DFT results

At the GGA-PBEsol level, a (010) film of Hf3Pd2NiGaAl2 (about 12 Å thick ({10-10} on the underlying hexagonal axes), with Au for the outermost Pd) shows a density of states within about 0.2 eV of the Fermi energy of 0.587 states/eV per atom.